ωB97X-V run on gas-phase oxidative addition Ru(cymene) + HBr → RuH(cymene)Br, cymene: p-cymene finished: Ru Hirshfeld charge (first reactant) = 0.19 e
B3LYP-D4/C-PCM run on third intermediate in the aqueous cleavage of the B-N bond of B(NH2)2-NHB(NH2)2 (a cluster model of boron nitride) by HF with H3O⁺, 3 further explicit waters, etchant at 1 mol/L, its parts already together, associative path; at this point: adduct finished: boron–nitrogen separation along the bond to the leaving group = 1.572 Å, new-bond length d(B–F) = 1.402 Å, angle of the new bond relative to the bond to the leaving group = 109 degrees
DFT-r2SCAN run on amorphous In-Zn-O with In:Zn = 2:1, Zn atom (bonded to 4 O; 2.88 Å from the defect) at interstitial H (charge +1; as a hydroxyl; nearest metals Zn at 2.3 Å, Zn at 2.4 Å, In at 2.7 Å, Zn at 2.9 Å and In at 2.9 Å) (remark: such values missed their lab check; a learned potential made the glass) finished: nuclear quadrupole coupling constant C_Q of ⁶⁷Zn = -21.6 MHz, EFG tensor asymmetry = 0.23
HISS run on an In dangling bond (backed by two P and one O) with Si in place of the In near the interface of HfO2 on In-terminated InP(001), 1.0 Å into the InP from interface 2, the lower cation-terminated (001) face of InP against HfO2 (remark: one site in one model; a hybrid's energy for a metal is a doubtful reference; not checked against measurements) finished: passivation reaction energy (negative if exothermic) exchanging atoms with Si and tetragonal In (Fermi level at mid-gap of InP) = -0.94 eV